{"formula": "TiO(SO₄)·H₂O", "sg": "P-1", "xc": "r2SCAN meta-GGA", "formation energy [eV/atom]": -1.86}
{"formula": "NaBaCoWO₆", "sg": "F-43m", "case": "no spin", "xc": "r2SCAN meta-GGA", "formation energy [eV/atom]": -2.22}